Calculated properties

## (11$\bar{2}$0) rhombohedral InNiO$_{3}$ surface (space group R3c), 7.8-Å-thick slab
PET-OMat-S (machine-learned potential) results
surface energy γ: 1.04 J/m2

## (010) orthorhombic Y$_{2}$PtSi surface (space group Amm2), 4.0-Å-thick slab
rev-vdW-DF2 results
remark: doubtful: it includes the strain energy of another functional's geometry
surface energy γ: 1.46 J/m2

## Cd3Zn2S5 (space group Imm2), (100) surface, 5.9 Å film
r2SCAN+D3(BJ) results
surface energy γ: 0.64 J/m2

## (001) tetragonal Mg$_{2}$Ni$_{4}$C surface (space group I4$_{1}$/amd), 11.2-Å-thick slab
GGA-PBEsol results
surface energy γ: 1.51 J/m2

## (101) tetragonal LaPdBi$_{2}$ surface (space group P4/nmm), 8.4-Å-thick slab
PET-OMat-S (machine-learned potential) results
surface energy γ: 0.55 J/m2

## (10$\bar{1}$0) rhombohedral BaRh$_{2}$Zn surface (space group R$\bar{3}$m), 7.7-Å-thick slab
HISS+SOC results
remark: doubtful: it includes the strain energy of another functional's geometry
surface energy γ: 1.14 J/m2

## (110) tetragonal Co$_{2}$ZnGe surface (space group P4/mmm), 8.0-Å-thick slab
r2SCAN+rVV10 results
surface energy γ: 1.74 J/m2

## (100) tetragonal GdOs$_{2}$Si$_{2}$ surface (space group I4/mmm), 8.3-Å-thick slab
HSE06 results
remark: doubtful: it includes the strain energy of another functional's geometry
surface energy γ: 2.63 J/m2

## NpSi (space group Cmcm), (001) surface, 10.2 Å film
HSE06 results
remark: doubtful: it includes the strain energy of another functional's geometry
surface energy γ: 1.29 J/m2

## (110) cubic RhInBi surface (space group F$\bar{4}$3m), 6.8-Å-thick slab
r²SCAN results
surface energy γ: 0.77 J/m2

## Al5P2As2Sb (space group R3m), (11-20) surface, 8.0 Å film
GGA-PBEsol results
surface energy γ: 0.74 J/m2

## ScIrO4 (space group P21/c), (001) surface, 7.0 Å film
WC results
remark: doubtful: it includes the strain energy of another functional's geometry
surface energy γ: 1.41 J/m2